ωB97M-V/C-PCM//B3LYP-D4 gives the aqueous cleavage of the Hf-N bond of HfF3-NH2 (a cluster model of the oxidised surface of a nitride of Hf) by H2O2 (keeping its O-O bond) (3 further explicit waters, etchant at 1 mol/L, a path on which the metal first binds the new group) (remark: this method missed its lab check; includes the metal's uptake of water; the metal may hold too few waters) a relative free energy of the product complex (PC) at 25 °C, with the sum of the isolated reactants set to zero of -190.7 kJ/mol.
r2SCAN ΔSCF on r2SCAN+rVV10 geometries gives a Si atom (in Cl4Si2; bonded to Cl and Si, and to N of the surface) of the adsorbed product of the step N-Si(SiCl3)Cl2* + H → N-Si(SiCl3)Cl* + HCl (earlier: Si2Cl6 binds at N-H and loses Cl as HCl; SiCl3 = trichlorosilyl) on β-Si3N4 (0001) facet functionalized with NH2 at 6.0/nm² and NH at 6.0/nm² (surface concentration Γ = 0.67 nm⁻²) (remark: not checked against measurements; the product may have lower forms; less sure, as electrons probably drifted into a level that the hole pulls down) a Si 2p3/2 BE shift (reference: Si attached to Si and 3 Cl in Si2Cl6 vapor) of -3.74 eV and a Si 2p3/2 BE shift due to final-state effects (ref. Si bound to 3 Cl and Si in Si2Cl6 vapour) of -1.31 eV.
r2SCAN+rVV10 gives the ligand transfer Cl* + Hacac → acac* + HCl, which hands acac to a top Hf atom (originally bonded to 4 O and 3 Cl) on chlorinated monoclinic HfO2(-111) surface at a Cl coverage of 9.2 nm⁻² (1.31 nm² surface cell) (remark: a far lower form of the product probably exists; includes the strain of a crowded layer) a length of the O–Hf bond formed in the reaction, in the product geometry of 2.09 angstrom.
harmonic transition-state theory on optB88-vdW//rev-vdW-DF2 predicts that I loss from adsorbed AlI3 to give AlI2* and I* on the Al/Co termination of CoAl(110) after preadsorption of 6.6 CO/nm² (surface cell area 0.91 nm²) (remark: the same calculation in rev-vdW-DF2 missed its lab check on clean surfaces' barriers; the saddle has no imaginary mode on a rigid slab; the layer rearranges into a higher form than its reference, and a lower one may exist; may be too fast, as any rise to the separated fragments isn't counted) has a log10 of the forward rate constant in s⁻¹ at 200 °C of 5.1, a log10 of the forward rate constant in s⁻¹ at 300 °C of 6.3, a log10 of the forward rate constant in s⁻¹ at 400 °C of 7.1 and a log10 of the reactive sticking probability at 300 °C, assuming no blocking by the layer of 0.0.
LAK on r2SCAN geometries predicts that a Ga atom (bonded to 5 O; 2.81 Å from the defect) at an O vacancy holding one H (charge -1; as H on metal; the missing O was bonded to 3 Ga; nearest metals Ga at 1.4 Å, Ga at 1.7 Å, Ga at 2.1 Å, Ga at 3.1 Å and Ga at 3.5 Å) in amorphous Ga2O3 (remark: such values missed their lab check; a learned potential made the glass; metals trap two of the electrons) has a ⁷¹Ga quadrupole coupling constant (C_Q) of 20.3 MHz.
r2SCAN+rVV10 gives a 2Si+1Ga-backed N dangling-bond trap near Si3N4 on polar-face Al0.25Ga0.75N (1.4 Å into the amorphous Si3N4 from interface 1, the metal face, (0001), of Al0.25Ga0.75N against Si3N4, total charge 0, reaction: N-H + H′2 → N-H′ + HH′) (remark: one path at one site in one model; more than one step, with one saddle converged; not checked against measurements) a saddle-point energy measured from the neutral passivated site and a gas-phase H2 molecule at infinite separation of 1.98 eV.
HSE06-D3(BJ)//r2SCAN+rVV10 predicts that the reaction O-H* + SiMe(OMe)3 → O-SiMe(OMe)2* + MeOH (first ligand exchange) on (0001) surface of α-Al2O3, hydroxylated with 15.3 bridging OH per nm² (1.37 nm² supercell) has a calculated energy gap of the unreacted thin slab including surface states of 5.60 eV, a vacuum-aligned highest occupied eigenvalue of the initial slab of -6.36 eV, a position of the initial slab's lowest empty electronic state relative to E_vac of -0.76 eV, a calculated HOMO–LUMO gap of the thin slab after reaction (including surface states, any gaseous by-product removed) of 5.51 eV, an energy of the slab's highest occupied state with respect to vacuum after reaction and desorption of any gaseous byproduct of -6.17 eV and a lowest unoccupied orbital energy of the slab on the vacuum scale after the step, once any gaseous product has left of -0.65 eV.
r2SCAN on HSE06 geometries predicts that a nickel dopant on a germanium site (Ni_Ge) in rutile GeO2 (charge -1, spin 1/2, about D2h symmetry, nucleus: Ge with 6 O at 1.81 to 1.92 Å, 3.43 Å from the atom with the most spin, mean of 4 alike) (remark: the isotropic part lacks core polarization) has an isotropic ⁷³Ge hyperfine constant of -5.72 MHz and an anisotropic ⁷³Ge hyperfine coupling constant b (A∥ = a + 2b) of -0.29 MHz.
r2SCAN+rVV10//rev-vdW-DF2 predicts that an adlayer of CH3CH(CH2)CH3 on Al/Cu-terminated η2-CuAl(001) (axes b < c < a) (surface cell area 1.23 nm²) (remark: not checked against measurements) has an average formation energy per adsorbate at a coverage of 0.8 nm⁻², relative to gas-phase CH4 and H2 of 2.00 eV, an average formation energy per adsorbate at a coverage of 1.6 nm⁻², relative to gas-phase CH4 and H2 of 2.01 eV, an average formation energy per adsorbate at a coverage of 2.4 nm⁻², relative to gas-phase CH4 and H2 of 2.04 eV, an average formation energy per adsorbate at a coverage of 3.2 nm⁻², relative to gas-phase CH4 and H2 of 2.06 eV, an average formation energy per adsorbate at a coverage of 4.1 nm⁻², relative to gas-phase CH4 and H2 of 2.15 eV and an average formation energy per adsorbate at a coverage of 4.9 nm⁻², relative to gas-phase CH4 and H2 of 2.42 eV.
HSE06 on r2SCAN geometries predicts that a recoiling Sb atom in GaSb (F-43m) (bonded to 4 Ga, 144-atom cell at 0 K, kicked about 3° off [111], 68° from pointing at a bonded neighbour, on a line that passes 2.3 Å from the Ga atom 4.5 Å ahead, one trajectory after a recoil of 11.9 eV) (remark: not checked against measurements) has a maximum potential energy along the trajectory relative to the perfect crystal of 11.04 eV.
r2SCAN+rVV10 on rescaled rev-vdW-DF2 geometries predicts that outward diffusion of P at the Si-terminated C54-TiSi2(111) surface (axes a < b < c, 1.5 P atoms/nm², from its most stable site 2.15 to 4.3 Å deep to that up to 2.15 Å deep) (remark: not checked against measurements; the clean surface is partly reconstructed; metastable, as a structure with a displaced host atom lies over 1 eV lower; the saddle leads to a state with a displaced host atom; not the effective barrier, as the route passes a lower minimum that would trap the atom) has an energy of the saddle point relative to the starting site, without zero-point energy of 0.03 eV.
HSE06 predicts that free-standing puckered GeSe ML with Si at one Ge site (remark: an unsure charge correction; such values missed their lab check) has a trap level Et − Ev (+2/+1) of -0.23 eV, a trap depth Ec − Et (+2/+1) of 2.14 eV and a (+2/+1) charge transition level relative to the vacuum level of -5.35 eV.
collision-limit rate theory on ωB97M-V//ωB97X-D3(BJ) predicts that In(NH2)Cl2 + NH3 → In(NH2)2Cl + HCl (gas-phase protonolysis) (remark: this method missed its lab check on rates; no saddle was found, and the real rate may be far lower) has an upper-bound log₁₀[k∞(100 °C)/(cm³ molec⁻¹ s⁻¹)] of -23.1, an upper-bound log₁₀[k∞(200 °C)/(cm³ molec⁻¹ s⁻¹)] of -20.1, an upper-bound log₁₀[k∞(300 °C)/(cm³ molec⁻¹ s⁻¹)] of -18.1 and an upper-bound log₁₀[k∞(400 °C)/(cm³ molec⁻¹ s⁻¹)] of -16.7.
DD-RSH-CAM gives Ru on Al's site in luzonite Ga3AlAs4 (P-43m) (an ordered alloy) (remark: less sure for a partly filled d or f shell) a trap level Et − Ev (+1/0) of 0.74 eV, a trap depth Ec − Et (+1/0) of 1.15 eV, a trap level Et − Ev (0/−1) of 1.15 eV, a trap depth Ec − Et (0/−1) of 0.74 eV, a trap level Et − Ev (−1/−2) of 1.55 eV and a trap depth Ec − Et (−1/−2) of 0.35 eV.
r2SCAN+rVV10 gives SiMe3(NMe2) adsorbed on TiN(111), with a full layer of F in the places of the next N (coverage 1.08 × 10¹⁴ cm⁻², molecular state) (remark: not checked against measurements; an idealized termination) a ΔE_ads (negative means binding) of -0.52 eV.
r2SCAN+rVV10 gives H-passivated 4H-SiC(000-1), one H on each outermost C, after 3.1 HF per nm² have been taken up (0.98 nm² surface cell) (remark: a rebuilt layer, which a real surface needn't reach; on the hexagonally stacked one of this polytype's two terraces) an avg. Bader partial charge, added H on 1 C of -0.02 e and a mean H-C bond distance for added H coordinated to 1 C of 1.081 angstrom.
r2SCAN-D4/SMD//B3LYP-D4 gives the aqueous oxidation of the Si-Si bond of Si(OH)3-SiH2CH3 (a cluster model of carbon-doped silicon) by H2O2 (with 3 extra water molecules treated explicitly, 1 mol L⁻¹ etchant, oxidation via a multistep mechanism) (remark: this method missed its lab check; the change with temperature is unreliable) a log10 of the per-bond transition state theory rate in s⁻¹ at 80 °C in 1 M etchant of 1.4.
r2SCAN+rVV10 predicts that the band of the antisymmetric C-H stretch of CH3 bonded to N (the lower in wavenumber of 2 such; 9 modes per cell) at the reacting site after the step S-H* + Hf(NMe2)4 → S-Hf(NMe2)3* + HNMe2 on Ge(100)-(2×1), with one SH and one H on each dimer, and every SH on the same side of the row (1.3 nm² cell) (remark: the product may have lower forms) has an ω_harm (lowest mode of the band) of 2981 cm-1, a harmonic frequency ω of the band's highest-frequency mode of 3014 cm-1, a harmonic frequency (E ⊥ surface) of 2989 cm-1 and a ν̃_harm for in-plane polarised light of 3000 cm-1.
harmonic transition-state theory on r2SCAN+rVV10//rev-vdW-DF2 gives the reaction Hf(NH3)CpCl* → HfCpCl* + NH3* on Hf/N-terminated HfN(100) (remark: the same calculation in rev-vdW-DF2 missed its lab check on barriers) a log10 of the forward rate constant in s⁻¹ at 200 °C of 11.2, a log10 of the forward rate constant in s⁻¹ at 300 °C of 11.5, a log10 of the forward rate constant in s⁻¹ at 400 °C of 11.7 and a log10 of the reverse rate constant in s⁻¹ at 300 °C, per site at unit coverages of 4.3.
r²SCAN predicts that an O atom (bonded to 3 In and 1 Zn; to 2 In and 1 Zn without the defect; 2.68 Å from the defect) at an O vacancy holding two H (charge 0; as two H on metals; the missing O was bonded to 2 In and 2 Zn; nearest metals Zn at 2.1 Å, In at 2.3 Å, In at 2.5 Å, In at 3.0 Å and Zn at 3.3 Å) in amorphous InZnO_x (In/Zn = 2/1) (remark: not checked against measurements; a learned potential made the glass; includes a lasting rearrangement of the glass; with the core hole its sign may differ) has an O 1s binding energy shift in the initial-state approximation, relative to the O mean in the pristine film of -0.19 eV and an initial-state O 1s core-level shift (CLS) from the same atom's binding energy in the pristine structure of -0.07 eV.
PBEsol predicts that GB diffusion of Ar in the Σ5 (210)[001] symmetric tilt GB of fcc Rh (remark: the same calculation in r2SCAN missed its lab check) has a segregation energy, E_seg, with respect to the most stable bulk site in Rh (negative for attraction) of -2.09 eV.
PW6B95-D3(BJ)//ωB97X-D3(BJ) gives the vapor-phase ligand metathesis of Si(CH2CH3)(CH3)3 with Zn(C2H5)2 giving Si(CH2CH3)2(CH3)2 and Zn(C2H5)(CH3) (remark: not checked against measurements) a ΔH of reaction at 298 K of -9.9 kJ/mol.
r2SCAN+rVV10 predicts that a surface Zr atom (bonded to 6 O, and to O of the adsorbate; 1.4 Å below the adsorbate-free surface's top heavy atom; one of 3 alike) beside intact adsorbed dicobalt hexacarbonyl tert-butylacetylene on bare monoclinic ZrO2(-111) (coverage 0.75 per nm²) (remark: at best metastable, as a reacted form is lower) has a smallest bond length d(Zr–O) of 2.09 angstrom, a maximum bond distance r_max(Zr–O) of 2.16 angstrom and a bond length between surface Zr and adsorbate O of 2.44 angstrom.
rev-vdW-DF2 gives an ordered monolayer of the sulfonic acid C12H26O3S (R-SO3H → RSO3* + H*, R = dodecyl, H* on a surface anion) on bare rutile SnO2(110) (areal density 2.33 nm⁻², 1-molecule supercell) (remark: this kind of calculation missed its lab check; sensitive to the slab's thickness; such changes were mostly too negative) a work function shift ΔΦ on coating (vacuum-level step, excluding band bending) of -1.22 eV.
HSE06 predicts that a rhodium dopant on a zirconium site (Rh_Zr) in ordered Hf0.5Zr0.5O2 (P21) (ordered alloy) (remark: less sure for a partly filled d or f shell; a charge may not be stable; the host's gap may be too narrow) has a trap level Et − Ev (+2/+1) of 0.44 eV and a trap depth Ec − Et (+2/+1) of 5.29 eV.
B3LYP-D4/C-PCM predicts that the fourth transition state in the aqueous cleavage of the Si-O bond of Si(NH2)3-OSiH3 (a cluster model of silicon oxynitride) by H2F3⁻ (3 further explicit waters, etchant at 1 mol/L, associative path; at this point: Si-O breaks and H transfer) has a d(Si–O) for the bond to the leaving group of 2.457 angstrom and an abs(ν_imag) of 85 cm-1.
r²SCAN gives an O atom (bonded to 3 In and 1 Zn; 3.92 Å from the defect) at an O vacancy holding two H (charge 0; as two H on metals; the missing O was bonded to 1 In and 2 Zn; nearest metals Zn at 2.0 Å, In at 2.0 Å, Zn at 2.3 Å, In at 3.2 Å and Ga at 3.5 Å) in amorphous In-Ga-Zn-O (In:Ga:Zn = 3:1:2) (remark: not checked against measurements; a learned potential made the glass; with the core hole its sign may differ) an O 1s binding energy shift in the initial-state approximation, relative to the O mean in the pristine film of -0.37 eV and an initial-state O 1s core-level shift (CLS) from the same atom's binding energy in the pristine structure of 0.03 eV.
r2SCAN on r2SCAN+rVV10 geometries predicts that intact adsorbed BuSH on clean Co(0001) (surface concentration Γ = 1.19 nm⁻²) (remark: at best metastable, as a reacted form is lower) has a work function (WF) of the surface with the adsorbed species of 3.65 eV.
HSE06 gives a magnesium–vacancy defect pair (Mg_B–V_N) in zinc-blende BN (charge +1, spin 1/2, about C3v symmetry, nucleus: N with 4 B at 1.48 to 1.61 Å, 1.48 Å from the atom with the most spin, mean of 3 alike) an isotropic part of the nitrogen-14 hyperfine tensor of 0.27 MHz, an axial part b of the ¹⁴N hyperfine interaction (A∥ = a_iso + 2b) of 1.39 MHz, a quadrupolar coupling constant CQ for nitrogen-14 of -0.50 MHz, an EFG asymmetry parameter η of 0.62, a Voronoi spin population of the atom of 0.020 electrons and an atomic p spin population ρp (PAW sphere) of 0.011 electrons.
PBE0-D3(BJ)/SMD//B3LYP-D4 with 12 explicit outer waters gives the reaction [Zr(H2PO4)(OH)(H2O)6]²⁺ ⇌ [Zr(HPO4)(OH)(H2O)4]⁺ + 2 H2O + H⁺ in aqueous solution (ligand, in any protonation state: phosphate) (remark: the same calculation in ωB97M-V/SMD missed its lab check; the method's mean absolute error on like measurements is 2.2 log units) an acidity constant pK_a at 25 °C of -5.0.
LAK on r2SCAN geometries gives a Zn atom (bonded to 4 O; 3.66 Å from the defect) (the lower in coupling of 2 such) at an O vacancy holding one H (charge -1; as H on metal; the missing O was bonded to 1 In and 3 Zn; nearest metals Zn at 1.9 Å, Zn at 2.0 Å, Zn at 2.1 Å, In at 2.6 Å and Zn at 3.1 Å) in amorphous InZnO_x (In/Zn = 1/5) (remark: such values missed their lab check; a learned potential made the glass; metals trap two of the electrons, and in HSE06 such forms are almost never as stable as charge +1) a C_Q (e²qQ/h) of ⁶⁷Zn of -34.0 MHz.
r2SCAN with semicore states gives an O atom (bonded to 1 Ga and 2 Zn at 1.83 to 2.02 Å) in amorphous GaZnO_x (Ga/Zn = 1/5) (no defects, quench #6) (remark: such values missed their lab check; a learned potential made the glass; the sign means little, as η is near 1) a ¹⁷O NMR quadrupolar coupling parameter C_Q of -3.83 MHz.